Computed values

## attack of HF in water that breaks the Ge-Ge bond of Ge(SiH3)2(OH)-GeH3 (a model cluster for SiGe), 3 further explicit waters, etchant at 1 mol/L, direct path with no adduct
ωB97M-V/C-PCM//B3LYP-D4 results
remark: this method missed its lab check; ωB97M-V's barriers for Ge and SiGe are far above those from measured etch rates
Δ‡G at 25 °C (greatest increase from the reactants or any preceding local minimum): 144.3 kJ/mol
log10(k_Eyring/s⁻¹) per bond at 25 °C with 1 mol/L etchant: -12.5

## cleavage of the Ge–O bond by H2O2 (O–O bond retained) in water for the Ge(OH)3-OGeH3 cluster model of GeO2, 3 further explicit waters, etchant at 1 mol/L, associative path
ωB97M-V/SMD//B3LYP-D4 results
remark: this method missed its lab check
Δ‡G at 25 °C (greatest increase from the reactants or any preceding local minimum): 55.4 kJ/mol
log10(k_Eyring/s⁻¹) per bond at 25 °C with 1 mol/L etchant: 3.1
decimal logarithm of the second-order Eyring rate coefficient per bond in dm³ mol⁻¹ s⁻¹ at 25 °C and infinite dilution: 3.1

## acid hydrolysis of the Hf–O bond in the HfO2 cluster model Hf(OH)3-OHf(OH)3 by aqueous H3O⁺, no further explicit waters, etchant at 1 mol/L, hydrolysis
PBE0-D3(BJ)/SMD//B3LYP-D4 results
remark: this method missed its lab check; the metal has fewer neighbors than in many solids, so may react far more easily than its film; the metal may hold too few waters; with so few waters the separated reactants lie too high, so the etchant seems too reactive; ωB97M-V's barriers on metals are below measured ones; forms with a further bridge, which can be much lower, were left out
Δ‡G at 25 °C (greatest increase from the reactants or any preceding local minimum): 59.7 kJ/mol
log10(k_Eyring/s⁻¹) per bond at 25 °C with 1 mol/L etchant: 2.3

## Si–O bond scission by HF(aq) in the SiF3-OB(OH)2 cluster model of borosilicate glass, 3 further explicit waters, etchant at 1 mol/L, associative path
LC-ωPBE-D3(BJ)/SMD//B3LYP-D4 results
remark: this method missed its lab check
Δ‡G at 25 °C (greatest increase from the reactants or any preceding local minimum): 34.1 kJ/mol
log10(k_Eyring/s⁻¹) per bond at 25 °C with 1 mol/L etchant: 6.8

## Si–O bond cleavage in Si(OH)2F-OSiH3 (a cluster model of SiO2) by OH⁻ in aqueous solution, no further explicit waters, etchant at 1 mol/L, associative path
ωB97M-V/SMD//B3LYP-D4 results
remark: this method missed its lab check; with so few waters the separated reactants lie too high, so the etchant seems too reactive
Δ‡G at 25 °C (greatest increase from the reactants or any preceding local minimum): 53.4 kJ/mol
log10(k_Eyring/s⁻¹) per bond at 25 °C with 1 mol/L etchant: 3.4

## the aqueous oxidation of the Si-H bond of Si(OH)F2-H by peracetic acid, 3 further explicit waters, etchant at 1 mol/L, multistep oxidation
ωB97M-V/SMD//B3LYP-D4 results
remark: this method missed its lab check; probably too high, as this functional overestimates saddles with a long O-O bond
Δ‡G at 25 °C (greatest increase from the reactants or any preceding local minimum): 85.0 kJ/mol
log10(k_Eyring/s⁻¹) per bond at 25 °C with 1 mol/L etchant: -2.1
decimal logarithm of the second-order Eyring rate coefficient per bond in dm³ mol⁻¹ s⁻¹ at 25 °C and infinite dilution: -2.1

## aqueous cleavage of the Si-H bond of Si(SiH3)(NH2)(OH)-H (a cluster model of silicon with nitrogen) by water, 3 further explicit waters, in pure water, associative path
ωB97M-V/SMD//B3LYP-D4 results
remark: this method missed its lab check; probably overstates the barrier, as another protonated group would leave first
Δ‡G at 25 °C (greatest increase from the reactants or any preceding local minimum): 86.6 kJ/mol
log10(k_Eyring/s⁻¹) per bond at 25 °C in pure water: -2.4

## Si-C bond breaking by HF in the water-solvated Si(CH3)3-CH3 cluster model of a low-permittivity organosilicate, 3 further explicit waters, etchant at 1 mol/L, direct path with no adduct
PBE0-D3(BJ)/SMD//B3LYP-D4 results
remark: this method missed its lab check
Δ‡G at 25 °C (greatest increase from the reactants or any preceding local minimum): 161.6 kJ/mol
log10(k_Eyring/s⁻¹) per bond at 25 °C with 1 mol/L etchant: -15.5